Calculated properties

PBEsol on r2SCAN geometries gives the CTB on (111) in ZnS (F4̄3m) (a rotation twin, under 3% compressive strain along the plane's normal, counting the work against that constant stress) (remark: not checked against measurements) a fault energy of 10.5 mJ/m².
r²SCAN gives the (111) intrinsic stacking fault in a random fcc Ir₀.₂₅Rh₀.₇₅ alloy (without segregation) (remark: this method missed its lab check) a fault energy of 282 mJ/m².
PBEsol on r2SCAN geometries predicts that the ISF lying in the (111) plane of BAs (F4̄3m) (with 2×10²⁰ free electrons per cm³) (remark: not checked against measurements) has a fault energy of 34.7 mJ/m².
PBEsol on r2SCAN geometries predicts that the intrinsic I1 fault on the (0001) plane in Re (P6₃/mmc) (under 2% compressive biaxial strain in the plane) (remark: not checked against measurements) has a fault energy of 72.6 mJ/m².
r²SCAN gives the cubic stacking band of 4 layers on (0001) in Ru (P6₃/mmc) (both faces together) (remark: not checked against measurements) a fault energy of 1347 mJ/m² and a fault energy before relaxation of 1500 mJ/m².
HSE06 on r2SCAN geometries gives the (110) APB in InSb (F4̄3m) (after sliding sideways from the ideal structure, under 2% compressive biaxial strain in the plane) (remark: not checked against measurements; the cell has little or no gap) a fault energy of 242 mJ/m².
PBEsol on r2SCAN geometries predicts that the antiphase boundary on (112) in RuTi (Pm-3m) (with a shift of 1/2[11-1]) (remark: the same calculation in r2SCAN missed its lab check) has a fault energy of 1366 mJ/m².
LDA on r2SCAN geometries gives the antiphase boundary on (110) in InAs (F-43m) (after sliding sideways from the ideal structure, with 10×10²⁰ free electrons per cm³) (remark: not checked against measurements) a fault energy of 346 mJ/m².